{"formula": "decomposition Al(C₂H₅)₂I* → Al(C₂H₅)I* + C₂H₅* on θ-CuAl₂(101) with Al/Cu termination", "xc": "RPBE//rev-vdW-DF2", "remark": "the barrier may be far too high, as the path may not begin at the reactant's lowest pose; no saddle was found on the path", "apparent activation energy along the proposed path, relative to the reactant in the gas phase [eV]": -0.12}
{"formula": "elementary step O₃* → O₂* + O* on the Ir(111) surface precovered by 2.5 Me-amd nm⁻²", "case": "1.61 nm² cell, Me-amd: N,N'-dimethylacetamidinate", "xc": "optB88-vdW//rev-vdW-DF2", "remark": "the same calculation in rev-vdW-DF2 missed its lab check on clean surfaces' barriers; no saddle was found on the path", "apparent activation energy along the proposed path, relative to the reactant in the gas phase [eV]": -3.23}
{"formula": "elementary step Co(CO)₃(NO)* → Co(CO)₃* + NO* on the Al/Co termination of CoAl(110) in the presence of 17.6 preadsorbed Co atoms/nm²", "case": "surface cell area 0.91 nm²", "xc": "RPBE//rev-vdW-DF2", "remark": "may include the slab's own magnetism; no saddle was found on the path", "apparent activation energy along the proposed path, relative to the reactant in the gas phase [eV]": -0.53}
{"formula": "Mo((CH₃)₃CN)2Cl₂* -> Mo((CH₃)₃CN)Cl₂* + (CH₃)₃CN* on Mo(110) with 14.3×10¹⁴ Zn cm⁻² preadsorbed", "case": "surface cell area 1.75 nm²", "xc": "r2SCAN+rVV10//rev-vdW-DF2", "remark": "the same calculation in rev-vdW-DF2 missed its lab check on clean surfaces' barriers; the barrier may be far too high, as the top wasn't joined to the reactant; no saddle, as the path falls straight to the products", "apparent activation energy along the proposed path, relative to the reactant in the gas phase [eV]": -0.92}
{"formula": "RhCl(PF₃)₂* dissociation into RhCl(PF₃)* and PF₃* on Zn-precovered Rh(111) (15.9 Zn/nm²)", "case": "surface cell area 1.57 nm²", "xc": "rev-vdW-DF2", "remark": "this method missed its lab check on clean surfaces' barriers; no saddle was found on the path", "apparent activation energy along the proposed path, relative to the reactant in the gas phase [eV]": -1.32, "gas-referenced peak energy of the proposed pathway relative to that on the bare surface [eV]": 1.87}